compound  symmetry  system  method  remark  result
TiN(100) (clean surface)  -  surface Ti atom (bonded to 5 N, and to F of the adsorbate; 0.1 Å below the adsorbate-free surface's top heavy atom; one of 2 alike) beside intact adsorbed hexafluorobutadiene, surface coverage 0.86 nm⁻²  r²SCAN ΔSCF on r²SCAN+rVV10 geometries  its lab check passed, but had no case like this; partly dissociated, with a bond stretched by over 18%; at best metastable, as a reacted form is lower  Ti 2p3/2 core-level shift with respect to the substrate line 0.31 eV; Ti 2p3/2 core-level shift excluding final-state screening, relative to the same line of the substrate 0.42 eV; final-state component of the Ti 2p3/2 CLS (referenced to the substrate line) -0.11 eV
amorphous InGaZnO4  -  Zn atom (bonded to 4 O; 3.66 Å from the defect) at an O vacancy (charge 0; the missing O was bonded to 2 Ga and 1 Zn; nearest metals In at 2.1 Å, Zn at 2.1 Å, Ga at 2.2 Å, Ga at 2.9 Å and In at 3.2 Å)  HSE06 on r²SCAN geometries  such values missed their lab check; a learned potential made the glass  ⁶⁷Zn NMR quadrupolar coupling parameter C_Q 20.1 MHz
an adlayer of atomic Cl on Si-terminated NbSi2(10-12)  -  1.53 nm² cell  r²SCAN+rVV10//rev-vdW-DF2  not checked against measurements  average formation energy per adsorbed species at 0.7 per square nanometre, relative to Cl2 in the gas phase -2.51 eV; average formation energy per adsorbed species at 2.6 per square nanometre, relative to Cl2 in the gas phase -2.52 eV; average formation energy per adsorbed species at 3.9 per square nanometre, relative to Cl2 in the gas phase -2.48 eV; average formation energy per adsorbed species at 5.2 per square nanometre, relative to Cl2 in the gas phase -2.42 eV
the gas-phase dissociative electron attachment e⁻ + Hdmamp → (CH3)2NCH2C(CH3)2 + OH⁻  -  parent molecule: 1-dimethylamino-2-methyl-2-propanol  PBE0-D3(BJ)//ωB97X-D3(BJ)  not checked against measurements  thermodynamic threshold energy at 0 K 2.24 eV
β-gallium(III) oxide  -  Fe incorporated on the Ga sublattice, lowest formation energy configuration for each q  DFT-r2SCAN  not checked against measurements  Ω_rel for q = -1 with EF at the valence-band maximum 5.3 Å3; ΔV_rel (q = -1, EF = EC) -1.9 Å3
cleavage of the ReS2–S bond in gas-phase ReS3  -  -  r²SCAN-D4//ωB97X-D3(BJ)  not checked against measurements  bond cleavage energy at 0 K 5.15 eV
the aqueous cleavage of the Si-Si bond of SiH(SiH3)2-SiH3 (a cluster model of silicon) by water (helped by NH3)  -  3 further explicit waters, etchant at 1 mol/L, associative path  LC-ωPBE-D3(BJ)/SMD//B3LYP-D4  this method missed its lab check  ΔG(separated reactants → reactant complex) at 25 °C 28.5 kJ mol⁻¹; relative Gibbs energy of TS1 (Si-O formation, 25 °C, separated reactants taken as zero) 85.0 kJ mol⁻¹; relative Gibbs energy of intermediate 1 (adduct, 25 °C, separated reactants = 0) 77.5 kJ mol⁻¹; relative Gibbs energy of TS2 (Si-Si cleavage, 25 °C, separated reactants = 0) 113.3 kJ mol⁻¹; Gibbs free energy of the second intermediate (bond cleaved, new group on the central atom) relative to the separated reactants at 25 °C 96.3 kJ mol⁻¹; ΔG‡ for H transfer via TS3 measured from the separated reactants at 25 °C 98.6 kJ mol⁻¹
silicon  -  complex formed by Bi on a lattice site and C on a lattice site, charge -1, atom: C with 3 Si at 1.88 to 1.90 Å, part of the defect  HSE06 ΔSCF on r²SCAN geometries  such values missed their lab check; one k-point can split like atoms by about 0.3 eV  C 1s XPS chemical shift vs. C on the Si site (q = 0) -2.08 eV
Cu2P7  C2/m, no. 12  -  r²SCAN+rVV10//rev-vdW-DF2  not checked against measurements  formation free energy at 200 °C with harmonic phonons, referenced to solid Cu and black phosphorus -0.143 eV per atom; formation free energy at 300 °C with harmonic phonons, referenced to solid Cu and black phosphorus -0.141 eV per atom; formation free energy at 400 °C with harmonic phonons, referenced to solid Cu and black phosphorus -0.140 eV per atom
gas-phase dissociative ionization e⁻ + InMe(OH2) → InMe⁺ + H2O + 2 e⁻  -  -  PBE0-D3(BJ)//ωB97X-D3(BJ)  not checked against measurements  thermodynamic threshold energy at 0 K 7.51 eV
Ga2Se3 monolayer in the α-In2Se3 structural family  -  at +2% biaxial strain, uniform polarization reversal at fixed lattice, starting with the fourfold metal below and sixfold above, s is the path length over all atoms  r²SCAN+rVV10  not checked against measurements  energy relative to the start at s = 2.04 Å -0.4 meV per 5-atom cell; energy relative to the start at s = 2.33 Å -3.1 meV per 5-atom cell
dicobalt hexacarbonyl tert-butylacetylene adsorbed on 4H-SiC(0001), with one H on each top Si atom  -  adsorbed without dissociation, 0.64/nm²  r²SCAN+rVV10  -  surface distortion energy 0.01 eV; energy cost of distorting the adsorbate from its free geometry to its adsorbed geometry 0.00 eV; adsorbate-surface interaction energy relative to the deformed fragments -0.60 eV; nonlocal correlation contribution to the adsorption energy (dispersion) -0.54 eV
amorphous In-Ga-Zn oxide (In:Ga:Zn = 2:2:1)  -  O atom (neighbours Zn at 1.94 Å (which has 4 O), Ga at 1.98 Å (5 O), Ga at 2.00 Å (5 O), In at 2.36 Å (6 O)), defect-free, quenched sample 4, 1 eV broadening, energy scale calibrated to ZnO's measured peak  r²SCAN with a full core hole  not checked against measurements; a learned potential made the glass  O K-edge XANES peak cross-section (only peak) 1.78 Mb
the reaction Rh(hfac)(CO)2(g) + 7/2 N2O(g) → Rh(s) + 5/2 CF2O(g) + 1/2 CO2(g) + 4 CO(g) + 7/2 N2(g) + HF(g)  -  hfac: hexafluoroacetylacetonate  optB88-vdW//rev-vdW-DF2  this method missed its lab check, putting depositions too far uphill  electronic energy change of the reaction, ΔE -5.03 eV; reaction Gibbs energy at 200 °C with all gaseous species at partial pressures of 1 bar -10.83 eV; reaction Gibbs energy at 300 °C with all gaseous species at partial pressures of 1 bar -11.92 eV; reaction Gibbs energy at 400 °C with all gaseous species at partial pressures of 1 bar -13.02 eV
single gas-phase pair of neutral Nb and Au atoms  -  energetically lowest electronic state obtained  scalar-relativistic r²SCAN  -  ε_HOMO(R = 1.4 Å) -3.97 eV; ε_HOMO(R = 1.5 Å) -3.73 eV; ε_HOMO(R = 1.6 Å) -3.55 eV; ε_HOMO(R = 1.8 Å) -3.57 eV; ε_HOMO(R = 2 Å) -3.78 eV; ε_HOMO(R = 2.2 Å) -4.02 eV
ruthenium metal  P6_3/mmc, no. 194  B–vacancy complex, B neighboring 8 Ru, incl. vacancy formation, μ_B from B2H6 with H2 as product  RPBE on rescaled r²SCAN geometries  not checked against measurements  dissolution energy neglecting zero-point vibrations 2.02 eV; zero-point-corrected dissolution energy (zero-point term from r²SCAN) 1.64 eV
dissociative electron ionisation of an isolated CuCl2 molecule giving neutral CuCl, Cl⁺ and 2 outgoing electrons  -  -  B2GP-PLYP-D3(BJ)//ωB97X-D3(BJ)  not checked against measurements; the double hybrid and the other functionals disagree  thermodynamic threshold energy at 0 K 14.72 eV
AlN(10-10) passivated with NH2 on Al and H on N, one on each top-layer atom  -  reaction N-H* + AlEt3 → N-AlEt2* + C2H6 (first ligand exchange), lateral cell area of 0.93 nm²  RPBE//r²SCAN+rVV10  not checked against measurements  pre-reaction adsorption energy, negative when bound -0.02 eV; overall reaction energy, from separated reactants to separated products -1.16 eV; energy of the separated products relative to the separated reactants, at the best site found -1.25 eV; product-complex energy relative to the separated reactants (products adsorbed, not yet desorbed) -0.96 eV; desorption energy E_des (gaseous product) -0.20 eV
interstitial O near the interface of amorphous HfO2 on amorphous InGaZnO4  -  1.8 Å into the amorphous HfO2 from interface 1, bonded to 3 Hf at charge +2, bonded to 1 Ga + 2 Hf + 1 In at charge -2  DFT-HSE06  one site in one model; the defect moves or rebonds away from this site  net magnetic moment (spin only) in charge state +1 1 Bohr magnetons; nearest-neighbor distance of the O atom, to Hf, charge state +1 2.034 Å; IAO charge of the O atom, charge state +1 -0.78 e; peak single-atom spin from Hirshfeld population analysis, on O, in the +1 charge state 0.82 Bohr magnetons
gaseous Ru(chd)(CO)3  -  name: tricarbonyl(1,3-cyclohexadiene)ruthenium  B2GP-PLYP-D3(BJ)//ωB97X-D3(BJ)  not checked against measurements  vertical ionisation energy (VIE) 8.37 eV; adiabatic IE 7.70 eV; electron affinity (adiabatic, anion rearranged) 0.50 eV; E(neutral) − E(anion) at the rearranged anion geometry 2.31 eV
a 6-atom Ru cluster on a free monolayer of MoS2, with one top S in 16 missing  -  lowest form found, unreacted with the surface  rev-vdW-DF2  the same calculation in r2SCAN+rVV10 missed its lab check; each separated part has a vacancy of its own  energy per atom to break the cluster up completely into isolated adatoms on the surface 0.07 eV; E_detach (one atom to an isolated adatom) 0.30 eV; energy required to break up into separate 3- and 3-atom clusters on the surface 1.45 eV
silylation channel of the gas-phase Al(CH3)2Cl + SiH4 reaction leading to Al(SiH3)(CH3)Cl + CH4  -  -  transition-state theory with Eckart tunneling on r²SCAN-D4//ωB97X-D3(BJ)  not checked against measurements  log₁₀ of the rate coefficient in cm³ molecule⁻¹ s⁻¹ at 100 °C in the high-pressure limit -28.9; log₁₀ of the rate coefficient in cm³ molecule⁻¹ s⁻¹ at 200 °C in the high-pressure limit -25.6; log₁₀ of the rate coefficient in cm³ molecule⁻¹ s⁻¹ at 300 °C in the high-pressure limit -23.4; log₁₀ of the rate coefficient in cm³ molecule⁻¹ s⁻¹ at 400 °C in the high-pressure limit -21.7
short-circuited IrAl/PbTiO3/IrAl (001) heterostructure with Ir-terminated IrAl and with PbTiO3 in the tetragonal P4mm phase  -  16 cation planes thick, ending in TiO2 below and PbO above, CsCl-type IrAl strained to fit the film, abrupt single-domain model  r²SCAN+rVV10  not checked against measurements; the electrode is strained by up to 8.3%; carriers spilled into the film in r2SCAN+rVV10, so barriers and fields reflect a pinned band edge, not the interface  ferroelectric modulation of the two-interface mean electron barrier (P↑ minus P↓) 0.57 eV; top-electrode bias that makes the up and down polarization states degenerate, to first order 0.45 V
amorphous In-Ga-Zn oxide (In:Ga:Zn = 3:1:1)  -  O atom (bonded to 2 In and 1 Ga at 1.88 to 2.15 Å) (the higher in coupling of 2 such), defect-free, quenched sample 4  r²SCAN with semicore states  such values missed their lab check; a learned potential made the glass  ¹⁷O C_Q 3.30 MHz